We ran DFT (PBEsol) on zinc-blende CdTe ((001) in-plane biaxial strain of -1.2%) and found that its hole effective mass mh* harmonically averaged over directions is 0.136 m_e, its Voigt–Reuss–Hill shear modulus is 13.87 GPa, its E_Hill is 37.57 GPa, its strain energy per atom is 1.368 meV/atom and its avg. in-plane stress (+ = tension) is -0.500 GPa. Experiment gives unstrained CdTe (F-43m) a hole mass of 0.63 m_e and a shear modulus of 14 GPa (polycrystal, 298 K). Experiment gives unstrained CdTe (zincblende, F-43m) a Young's modulus of 37 GPa.
When wurtzite AlN (space group P63mc) (-1% biaxial strain in the (0001) plane) is calculated with DFT (PBEsol) (remark: doubtful: the result may have an error that comes from the set-up or the analysis), the hole effective mass mh* harmonically averaged over directions is 0.758 m_e.
We ran PBE+D3(BJ) on wurtzite ZnO (space group P6_3mc) (biaxially strained by +3.6% in the (0001) plane, cell otherwise fixed) and found that its hole effective mass mh* harmonically averaged over directions is 0.444 m_e, its strain energy per atom is 28.79 meV/atom and its avg. in-plane stress (+ = tension) is 9.881 GPa. Experiment gives unstrained ZnO (wurtzite, P63mc) a hole mass of 0.59 m_e (single value).
When tetragonal CdBaF4 (space group P4/mmm) is calculated with DFT (LDA) (remark: doubtful), the hole effective mass mh* harmonically averaged over directions is 1.805 m_e.
We ran DFT (PBEsol) on tetragonal WSrS4 (space group I4_1/a) and found that its hole effective mass mh* harmonically averaged over directions is 1.270 m_e, its Voigt–Reuss–Hill shear modulus is 11.45 GPa, its E_Hill is 31.20 GPa, its C11 is 58.93 GPa and its C12 is 30.48 GPa.
We ran DFT (LDA) on Ga2S3 (space group R-3c) and found that its hole effective mass mh* harmonically averaged over directions is 0.535 m_e.
When rhombohedral LaKTe2 (space group R-3m) is calculated with DFT (LDA), the hole effective mass mh* harmonically averaged over directions is 0.466 m_e.
We ran revPBE+D3(BJ) on trigonal AlCaSiH (space group P3m1) (biaxially strained by -3% in the (0001) plane, cell otherwise fixed) and found that its hole effective mass mh* harmonically averaged over directions is 0.254 m_e, its strain energy per atom is 21.28 meV/atom and its avg. in-plane stress (+ = tension) is -7.459 GPa.
We ran DFT (LDA) on CaC2-type BaO2 (pressurized to 2.5 GPa) and found that its hole effective mass mh* harmonically averaged over directions is 2.869 m_e.
We ran DFT (r2SCAN) on KLi3Br4 (space group Pm-3m) and found that its hole effective mass mh* harmonically averaged over directions is 1.034 m_e.
We ran DFT (PBE) on tetragonal TiSiC2 (space group P-4m2) and found that its hole effective mass mh* harmonically averaged over directions is 1.231 m_e.
We ran rev-vdW-DF2 on MgO (space group Fm-3m) (-1.6% uniaxial strain along [001]) and found that its hole effective mass mh* harmonically averaged over directions is 0.857 m_e, its strain energy per atom is 2.019 meV/atom and its stress along the uniaxial loading direction (positive for tension) is -4.348 GPa.
When rhombohedral NaN3 (space group R-3m) (uniaxial [0001] strain of +1%) is calculated with DFT (LDA), the hole effective mass mh* harmonically averaged over directions is 2.009 m_e, the strain energy per atom is 0.389 meV/atom and the stress along the uniaxial loading direction (positive for tension) is 0.958 GPa.
We ran mBJ on rutile HfO2 and found that its hole effective mass mh* harmonically averaged over directions is 2.286 m_e.
We ran DFT (LDA) on cubic AgK3Br4 (space group Pm-3m) (remark: doubtful) and found that its hole effective mass mh* harmonically averaged over directions is 0.829 m_e.
When B4PN3 (space group P-43m) is calculated with DFT (PBEsol), the hole effective mass mh* harmonically averaged over directions is 0.415 m_e, the Voigt–Reuss–Hill shear modulus is 266.6 GPa, the E_Hill is 611.5 GPa, the maximum zone-centre phonon frequency ω_max of the modelled cell is 1161 cm-1, the enthalpy of mixing ΔH_mix from the F-43m end members BP and BN is 484.8 meV/atom and the Poisson's ratio from the Hill-averaged bulk and shear moduli is 0.147.